Simulation summary

| crystal | symmetry | measured | method | remark | formation energy [eV per atom] |
|---|---|---|---|---|---|
| Hf₂PdIn | P4/mmm | - | WC | - | -0.43 |
| Ge₆SSe₄Te | P3m1 | - | DFT-r2SCAN | doubtful: it relaxed to a cell whose proportions differ from the given one's by over 8% | -0.14 |
| SrZnPtO₄ | P2/m | - | DFT-r2SCAN | - | -1.63 |
| MgO | R3m | MgO (Fm-3m): formation enthalpy = -601.7 kJ/mol (298 K, coarse-crystalline) | DFT (LDA) | doubtful: it includes the strain energy of another functional's geometry | -2.98 |
| Cs₂Rb₂BeAsP | R3m | - | BEEF-vdW | - | -0.39 |
| NaIF₆ | R3̄ | - | PBEsol+SOC | - | -1.96 |
| Be3ZnAt8 | C2 | - | rVV10 | - | -0.47 |
| ordered CuSn₀.₅Si₀.₅P₂ | I4̄ | - | DFT-r2SCAN | - | -0.11 |
| HfPd₂Al | P6₃/mmc | - | DFT-PBEsol | - | -0.84 |
| Ga3AlPAs3 | Pmm2 | - | DFT-PBEsol | - | -0.37 |
| MgPtGa3 | I4mm | - | PET-OMAD-S (machine-learned potential) | - | -0.44 |
| Sn₃P₄ | P4̄3m | - | DFT (LDA) | - | 0.07 |